- Sb<sub>3</sub>As (R3m): DFT (LDA) (remark: doubtful: the cell and its end members may not have kept one structure) mixing enthalpy (reference states: Sb and As, both in space group R-3m) 6.865 meV/atom
- SbAs (R3m): DFT-r2SCAN (remark: doubtful: it includes the strain energy of another functional's geometry) mixing enthalpy (reference states: Sb and As, both in space group R-3m) -11.08 meV/atom
- Sb<sub>3</sub>As<sub>5</sub> (R3m): revPBE (remark: doubtful: it includes the strain energy of another functional's geometry) mixing enthalpy (reference states: Sb and As, both in space group R-3m) 4.595 meV/atom
- SbAs<sub>3</sub> (R-3m): LAK (remark: doubtful: it includes the strain energy of another functional's geometry) mixing enthalpy (reference states: Sb and As, both in space group R-3m) -1.881 meV/atom